Simulation summary

r2SCAN molecular dynamics gives one impact of a neutral 25 eV Ne atom on amorphous SiO₂ (1.4 free OH nm⁻²) (normal incidence, impact line 0.34 Å from an O atom 0.6 Å below the top and 1.46 Å from a Si atom 1.2 Å below the top, slab at 0 K, at peak force on the projectile) (remark: one trajectory, not a mean; a learned potential made the glass) a F_net on the projectile of 41.8 eV/Å, a projectile–O nearest-neighbor distance of 1.34 Å and an instantaneous penetration depth of the projectile from the topmost host atom (negative above it) of -0.41 Å. RPBE//rev-vdW-DF2 predicts that the reaction SiCl* → Cl* + Si* on Ni-terminated δ-Ni2Si(100) (axes b < a < c) precovered with 3.8 SiCl per nm² (1.05 nm² cell) (remark: not checked against measurements) has a ΔrE for separately adsorbed species of 0.07 eV. r2SCAN+rVV10 gives one CO2 molecule in Si₃₆N₂₂C₂₈H₅₄ model of a-SiCN:H at 39 at% H (at one cell's bottleneck, in a ring of 14 Si, 8 C and 6 N atoms, centred 1.98 Å from the nearest atom of the undisturbed glass, closest contact O to H 2.27 Å, at the transition state) (remark: the glass is a bond-switching model; for the intact gas, which may also react with the glass) a highest harmonic eigenfrequency of the guest with the glass immobilised of 2410 cm-1, a harmonic wavenumber ν̃ of the 2nd highest guest mode in a rigid glass matrix of 1350 cm-1, an ω_harm of the guest (3rd highest mode, fixed host) of 630 cm-1, a rigid-host harmonic frequency ω of guest mode 4 (in descending order of frequency) of 620 cm-1, a rigid-host harmonic frequency ω of guest mode 5 (in descending order of frequency) of 220 cm-1 and a rigid-host harmonic frequency ω of guest mode 6 (in descending order of frequency) of 150 cm-1. HSE06 on r2SCAN geometries predicts that heavily vanadium-doped β-Ga₂O₃ (C2/m) with dopants occupying 4.17% of the gallium sites (1.6×10²¹ atoms/cm³) (charge-neutral periodic doping, site bonded to 6 oxygen atoms, cell fixed to the undoped r2SCAN lattice, dopant site symmetry m, no spin-orbit interaction) (remark: not checked against measurements) has a calculated center energy of the second-lowest majority-spin in-gap band relative to Ev of 1.67 eV, a calculated minimum energy of the second-lowest majority-spin defect band within the gap, measured from the valence-band edge of 1.65 eV, a calculated upper edge of the second-lowest majority-spin in-gap impurity band relative to the VBM of 1.68 eV, a band filling of the second-lowest majority-channel impurity band inside the gap of 100 %, a V weight of the second-lowest majority-spin in-gap impurity band of 80 % and a contribution of the neighbors of V to the second-lowest majority-spin impurity band in the gap of 13 %. ωB97M-V/SMD//B3LYP-D4 predicts that the first transition state in the aqueous cleavage of the Si-H bond of Si(SiH3)(OH)2-H (a cluster model of silicon) by water (helped by H3PO4) (3 further explicit waters, etchant at 1 mol/L, associative path; at this point: Si-O forms and H transfer) has a Si-H WBO (bond to leaving group) of 0.86, an IAO-derived charge of the silicon center of 1.23 e, a leaving H atom charge (IAO) of -0.21 e and a Wiberg bond order (WBO) of the forming silicon–oxygen bond of 0.36. r2SCAN ΔSCF predicts that an In atom (with a share of the trapped electrons; neighbours O at 2.11, 2.17, 2.21 and 2.54 Å; nearest metal Zn at 2.73 Å; 1.75 Å from the defect) at an O vacancy with one H 3.2 Å away (charge -1; as H on metal; the missing O was bonded to 3 In and 1 Ga; the metals nearest to the vacant site are Zn at 1.4 Å, In at 1.8 Å, In at 2.3 Å, Ga at 3.0 Å and Ga at 3.5 Å) in reduced-density amorphous InGaZnO₄ (ρ = 5.53 g cm⁻³) (remark: not checked against measurements; a learned potential made the glass; metals trap two of the electrons, and in HSE06 such forms are almost never as stable as charge +1; includes a lasting rearrangement of the glass; without the cell's charged background, about 0.2 eV higher per unit of positive charge) has an In 3d binding energy relative to the average for indium in the defect-free film of -0.18 eV. r2SCAN ΔSCF on r2SCAN+rVV10 geometries gives an N atom (bonded to 2 C and Ta, and to Hf of the surface) of intact adsorbed Ta(NMe2)5 on amorphous HfO₂ with 6.7 OH groups/nm² (0.84 nm⁻² coverage) (remark: not checked against measurements; one small patch, and a learned potential made the glass; a bond of the surface opens) a nitrogen 1s core-level binding-energy shift relative to N bonded to 2 C and Ta in gaseous Ta[N(CH3)2]5, mean of 5 atoms of this kind of -0.29 eV, a ΔBE_initial(N 1s) vs. N bonded to 2 C and Ta in gas-phase Ta(NMe2)5, 5-atom mean of 0.53 eV and a core-hole screening contribution to the nitrogen 1s shift relative to N bonded to 2 C and Ta in gaseous Ta(NMe2)5, mean of 5 such atoms of -0.82 eV. r2SCAN+rVV10 predicts that H at the coincidence interface of Cu(111) with two sheets of 2H-MoS2 (most energetically favourable site, 1 impurity atom per 1.04 nm², cell matching 19:12, misorientation 6.6°, strain on MoS₂ -0.2%/-0.2%) (remark: an idealized interface, with no sites tried inside the MoS2) has a r_min(H–Cu) measured from the solute of 1.62 Å, a Bader charge of the hydrogen solute of -0.27 e, a magnetic moment of the H solute (Hirshfeld) of 0.00 μB and a Voronoi atomic volume of segregated H of 8.7 Å³. DD-r2SCAN predicts that Ge-site Al in alpha-quartz germanium oxide (P3₁21) (total magnetic moment 1 μB for q = 0 and 0 μB for q = -1) (remark: such values missed their lab check) has a FWHM at 0 K of the luminescence from electron capture by a centre of charge 0 of 0.65 eV. DD-r2SCAN predicts that a substitutional Mo atom in diamond-cubic germanium (most stable configuration of each charge state) (remark: the spin is unsure) has a minimum principal component of the elastic dipole tensor, charge state -1, Fermi level at the valence band maximum (positive for expansion) of 1.4 eV, a P2 (principal elastic dipole components ordered P1 ≤ P2 ≤ P3, positive = expansive), q = -1, EF = E_VBM of 1.4 eV and a highest elastic dipole principal value for the defect with charge -1, Fermi level at the top of the valence band (expansion positive) of 3.1 eV. r2SCAN+rVV10 gives initially bare tetragonal SrTiO3(001), SrO-ended, after replacing 0.8 O per nm² by S (1.21 nm² cell) a broken back-bond count per simulation cell of 0. r2SCAN+rVV10 gives ZrO₂:(Ge,Sn) in the polar Pca2₁ phase, on 6.25% and 6.25% of cation sites respectively (zero external stress, one Zr₂₈Ge₂Sn₂O₆₄ SQS supercell, one domain, index 1 for the long axis and 3 for the polar axis, pointing along P relative to fluorite) (remark: not checked against measurements) a piezoelectric stress coefficient e33 of -2.71 C/m², a piezoelectric stress coefficient e31 of -3.51 C/m², a piezoelectric stress coefficient e32 of -2.83 C/m², a piezoelectric stress coefficient e15 of -0.48 C/m² and a piezoelectric stress coefficient e24 of 0.89 C/m². transition-state theory with Eckart tunneling on ωB97M-V//ωB97X-D3(BJ) predicts that the gas-phase abstraction WH2Cp2 + O → WHCp2 + OH (remark: not checked against measurements; in ωB97M-V at 300 °C it's limited by collisions, so only an upper bound; the pair may lose H2 instead; overstated, as the saddle lies below the reactants; the pair may be trapped as a complex; strong spin-orbit coupling is left out) has a log10 of the high-pressure-limit rate constant (cm³ molecule⁻¹ s⁻¹) at 100 °C of -9.2, a log10 of the high-pressure-limit rate constant (cm³ molecule⁻¹ s⁻¹) at 200 °C of -9.2, a log10 of the high-pressure-limit rate constant (cm³ molecule⁻¹ s⁻¹) at 300 °C of -9.2 and a log10 of the high-pressure-limit rate constant (cm³ molecule⁻¹ s⁻¹) at 400 °C of -9.1. HSE06 on r2SCAN+rVV10 geometries predicts that gadolinium-doped HfO₂, antipolar orthorhombic phase (Pbca), 6.25% of cation sites doped, 1.56% of oxygen sites vacant as compensation (in-plane lattice fixed to the polar phase's (111) plane at +3% biaxial strain, most stable orientation of this phase, one Hf₃₀Gd₂O₆₃ special quasirandom structure) (remark: not checked against measurements; 4f levels left out) has a HOMO energy relative to the polar Pca2_1 film, anion-aligned of -0.07 eV and a CBM relative to the polar Pca21 film's CBM, anion-aligned of 0.54 eV. binary-encounter-Bethe (BEB) theory on G0W0 levels//ωB97X-D3(BJ) gives gaseous Si(SiH3)F3 (name: trifluoro(silyl)silane) (remark: not checked against measurements) a total electron ionization cross section at 200 eV of 8.17 Å², a total electron ionization cross section at 500 eV of 5.09 Å² and a total electron ionization cross section at 1000 eV of 3.16 Å². r2SCAN+rVV10 gives the etch step (*N)SiF3 + CH3F(g) → *N(CH3) + SiF4(g) (CH3F breaking the last Si-N back bond; once the site has reacted with 2 HF) on amorphous Si₃N₄ with F and NH surface densities of 4.3 and 4.3 nm⁻², respectively (reacting Si initially has nearest neighbors F at 1.57, 1.58 and 1.58 Å and N at 1.67 Å and loses its bond to the one at 1.67 Å, 1.16 nm² cell) (remark: one patch of a glass that a learned potential made; one site of one small amorphous model; the surface is metastable, as it has a lower form) a Hirshfeld charge on the reacting Si atom at the transition state of 0.53 e, a Hirshfeld charge on the reacting C atom at the transition state of 0.10 e and a Hirshfeld charge on the reacting F atom at the transition state of -0.18 e. HSE06 hybrid DFT gives Ca on Al's site in wurtzite AlN (P63mc) (charge 0, spin 1/2, about Cs symmetry, nucleus: Al with 4 N at 1.86 to 1.90 Å, 1.9 Å from the atom with the most spin, mean of 2 alike) an aluminum-27 nuclear quadrupole coupling eQV_zz/h of 6.27 MHz, an EFG asymmetry parameter η of 0.69, a spin density integrated over the atom's Voronoi cell of -0.005 electrons, a s-orbital spin population in the atom's PAW sphere of -0.003 electrons, a spin-up minus spin-down p occupation in the atom's PAW sphere of -0.006 electrons and a d-orbital spin population in the atom's PAW sphere of 0.003 electrons. HSE06 hybrid DFT gives t-ZrO₂:Eu (P42/nmc) with 6.25% Eu on the cation sublattice and 1.56% charge-compensating V_O on the O sublattice (zero stress, one Zr₃₀Eu₂O₆₃ special quasirandom structure (SQS)) (remark: the same calculation in r2SCAN+rVV10 missed its lab check) an εr^S (static, mean) of 45.0, a smallest principal value of εr^S (static) of 21.4, an intermediate principal clamped static permittivity ε^S of 56.0 and a highest principal static k value at fixed strain of 57.6. r2SCAN meta-GGA gives an O atom (bonded to 2 In and 2 Ga; 3.86 Å from the defect) at interstitial H (charge +1; as a hydroxyl; nearest metals Ga at 2.2 Å, Ga at 2.4 Å, Ga at 2.7 Å, Ga at 2.7 Å and Ga at 2.8 Å) in amorphous In-Ga oxide (In:Ga = 1:2) (remark: such values missed their lab check; a learned potential made the glass; includes a lasting rearrangement of the glass) a C_Q (e²qQ/h) of ¹⁷O of -2.62 MHz and an EFG asymmetry parameter η of 0.56. r2SCAN+rVV10 predicts that monolayer In₂Se₂Te in the α-In₂Se₃ structure with atomic sequence Se–In–Se–In–Te from bottom to top (polar phase with the 4-coordinated metal on the bottom, coherent switching, fixed cell) (remark: not checked against measurements; rough, as the gap is nearly or fully closed) has a barrier for switching out of the polar form of 68.35 meV per 5-atom cell and a switching barrier, reversed → polar form of 70.29 meV per 5-atom cell. LC-ωPBE-D3(BJ)/SMD//B3LYP-D4 predicts that Ge–Si bond cleavage in GeH(SiH₃)(OH)-SiH₃ (a cluster model of SiGe) by aqueous F⁻ in the presence of NH₄⁺ (with 3 extra waters treated explicitly, 1 mol L⁻¹ preassembled etchant, direct pathway involving no adduct) (remark: this method missed its lab check; the change with temperature is unreliable; rough, as its top isn't a saddle; ωB97M-V's barriers for Ge and SiGe are far above those from measured etch rates) has a base-10 logarithm of the per-bond Eyring rate in s⁻¹ at 80 °C and a pre-associated etchant concentration of 1 mol L⁻¹ of -11.0. PBEsol on r2SCAN geometries gives vacancy-mediated migration of Ru in RhAl (rhodium aluminide) (Pm3̄m) (Ru substituting for Al together with an Al vacancy as the initial state, whose lowest-energy solute-vacancy complex places Ru on an Rh site) (remark: not checked against measurements; the host rearranges differently round the pair and the lone vacancy) a vacancy–solute binding energy, positive for attraction of 0.44 eV. r2SCAN ΔSCF gives an O atom (neighbours Zn at 1.96 Å (which has 4 O), Zn at 2.01 Å (4 O), Zn at 2.04 Å (4 O), In at 2.17 Å (3 O); 2.91 Å from the defect) at an O vacancy (charge 0; the missing O was bonded to 2 In and 2 Zn; nearest metals In at 1.7 Å, Zn at 1.9 Å, Zn at 2.1 Å, In at 2.9 Å and Zn at 3.2 Å) in amorphous oxide of In and Zn in the atomic ratio 1:5 (remark: not checked against measurements; a learned potential made the glass; it may ionize in a larger cell) an O 1s binding energy relative to the average for oxygen in the defect-free film of -0.39 eV. DD-r2SCAN gives Si-site Ti next to C-site Cl in 4H-carborundum (P6₃mc) (most stable configuration of each charge state) (remark: not checked against measurements) a relaxation volume ΔV_rel of the +3 charge state, Fermi energy at the valence band edge of 14.3 Å³, a relaxation volume (charge state +3, electron reservoir at the CBM) of 15.8 Å³, a rate of change of the formation energy with equibiaxial tensile strain in (001), charge +3, Fermi level at the top of the valence band of -623 meV/% and a dE^f/dε under [100] uniaxial tension, charge state +3, EF = EV of -249 meV/%.